In3AgAs2Te2 (P-4m2), +0.75% shear deformation between [001] and [100] by r2SCAN meta-GGA → strain energy 0.112 meV per atom, shear stress component 0.163 GPa
β-tellurium trioxide, +6.75% shear deformation between [1-100] and [11-20] by SevenNet-l3i5 (machine-learned potential) → strain energy 17.00 meV per atom, shear stress component 6.645 GPa